Simulation summary

NaAgHgGeSSe3 [P1, no. 1], biaxial ε_∥ = -1%, (010) plane
functional: r²SCAN
elastic strain energy: 0.500 meV/atom
direction-averaged in-plane stress σ_ip (positive for tension): -0.276 GPa

TiPtCuZn [I-4m2, no. 119]
functional: MACE-MPA-0 (machine-learned potential)
remark: without LO-TO splitting
highest optical phonon frequency at Γ: 223 cm⁻¹

PbCdSnS3 [P3m1], +1.5% biaxial strain in the (0001) plane, other dimensions held
functional: MS2
elastic strain energy: 4.426 meV/atom
direction-averaged in-plane stress σ_ip (positive for tension): 2.106 GPa

NiAgIn4 [P4/mmm, no. 123]
functional: HSE06
enthalpy of formation: -0.1 eV/atom

ScSbTi4O11 [Cm, no. 8]
functional: PBE0
computed direct gap E_g,dir: 3.873 eV

Sn4PbSeTe4 [Cm, no. 8]
functional: r²SCAN
hole conductivity effective mass (directional harmonic mean): 0.080 m_0
highest Γ-point phonon frequency of the simulation cell: 133.7 cm⁻¹
E_mix (ref. Pb5SeTe4 and Sn5SeTe4, both C2/m): -3.822 meV/atom

Cu2Ga3 [P-3m1, no. 164], uniaxially strained by +2.25% along [0001]
functional: AM05
cell volume per atom: 15 Å3/atom

K2Li2SeS [Imma, no. 74]
functional: PET-OMAD-S (machine-learned potential)
polycrystalline shear modulus in the Voigt-Reuss-Hill approximation: 16.36 GPa
E_Hill: 40.64 GPa
highest Γ-point phonon frequency of the simulation cell: 387.0 cm⁻¹
E_mix (ref. KLiSe and KLiS, both P4/nmm): 4.309 meV/atom
ν_VRH: 0.242
longitudinal wave velocity of the polycrystalline aggregate: 4.376 km/s